Simulation summary

When N on O's site near the interface of monoclinic HfO2(001) on amorphous SiO2 (0.5 Å into monoclinic HfO2 from interface 2, site bonded to 2 Hf + 1 Si) is calculated with r2SCAN meta-GGA (remark: one site in one model; the same calculation in HSE06 missed its lab check), the CTL (0/-1) relative to the m-HfO2 VBM is 1.45 eV.